First-principles data

Compound, Symmetry, System, Theory, Heat of formation [eV atom⁻¹]
Cd2SnBr6, "C2/m, monoclinic", -, r²SCAN+rVV10, -0.95
Bi2NiCoO6, "P2_1/c, monoclinic", -, r2SCAN, -1.20
Y0.5Ca0.5B6, Pm-3m, random alloy, r2SCAN, -0.48
orthorhombic gadolinium nickelate, -, -, r2SCAN, -2.46
SrAgxCu1−xAs (x = 0.5), "P6_3/mmc, hexagonal", randomly mixed alloy, r2SCAN, -0.93
In0.492Ga0.508P, F-43m, random alloy, r²SCAN+rVV10, -0.41
Zn(AlxGa1−x)2O4 (x = 0.875), "Fd-3m, cubic", randomly mixed alloy, r2SCAN, -2.78
Nb1.286Hf3.714Te4, "I4/m, tetragonal", randomly mixed alloy, r2SCAN, -0.67
BiInSn2S5, "Cmc2_1, orthorhombic", -, r²SCAN+rVV10, -0.52
Ba3Sr2Au4Zn2, P-3m1, -, r²SCAN+rVV10, -0.57
thallium hafnium bromide, "R-3, rhombohedral", -, r²SCAN+rVV10, -1.36
CuGaxB1−xS2 (x = 0.625), "I-42d, tetragonal", randomly mixed alloy, r2SCAN, -0.58
(ZnxMg1−x)2PN3 (x = 0.1), "Cmc2_1, orthorhombic", randomly mixed alloy, r2SCAN, -1.07
CdGe(As1−xPx)2 (x = 0.896), "I-42d, tetragonal", randomly mixed alloy, r²SCAN+rVV10, -0.15
YxBi1−xVO4 (x = 0.75), "I4_1/amd, tetragonal", randomly mixed alloy, r2SCAN, -3.00
MgxZn1−xV2O6 (x = 0.857), "C2/m, monoclinic", randomly mixed alloy, r2SCAN, -2.62
TiTaO4, "Cmmm, orthorhombic", -, r2SCAN, -3.12
Cu2CdSnTe3Se, "I-42m, tetragonal", randomly mixed alloy, r²SCAN+rVV10, -0.28
strontium gallium tantalate, "I4/m, tetragonal", -, r2SCAN, -3.05
Ti2InC, "P6_3/mmc, hexagonal", -, r2SCAN, -0.79
SrMnI4, "C2/m, monoclinic", -, r²SCAN+U+rVV10, -1.35
LiNbxTa1−xO3 (x = 0.375), "R3c, rhombohedral", randomly mixed alloy, r2SCAN, -2.89
W(S1−xTex)2 (x = 0.0605), "R3m, rhombohedral", randomly mixed alloy, r²SCAN+rVV10, -0.86
Sc12Ni6Ge, Im-3, -, r2SCAN, -0.41
Eu2PI, "R-3m, rhombohedral", -, r²SCAN+rVV10, -1.68
NixFe1−xTa2O6 (x = 0.25), "P4_2/mnm, tetragonal", randomly mixed alloy, r²SCAN+U, -2.85
ThSiSe, "I4/mmm, tetragonal", -, r2SCAN, -1.35
Mg4Cu5Zn, "P4/mmm, tetragonal", -, r2SCAN, -0.07
Ba3Rh, Cmcm, -, r²SCAN+rVV10, -0.15
CuAlxSc1−xO2 (x = 0.633), "P6_3/mmc, hexagonal", randomly mixed alloy, r2SCAN, -2.36
Sb1−xBix (x = 0.75), "R-3m, rhombohedral", randomly mixed alloy, r²SCAN+rVV10, 0.00
vanadium disulfide, "P6_3mc, hexagonal", -, r²SCAN+rVV10, -1.05